First-principles data

TASK predicts that an O vacancy with added S near the interface of amorphous SiO2 on amorphous InGaZnO4 (model 2) (1.2 Å into the amorphous InGaZnO4 from interface 1) (remark: one site in one model; the glass itself may hold the carrier; includes a wider rearrangement of the stack; its depth differs with its charge; the same calculation in HSE06 missed its lab check) has a (+2/0) charge transition level above the VBM of amorphous InGaZnO₄ of 0.29 eV.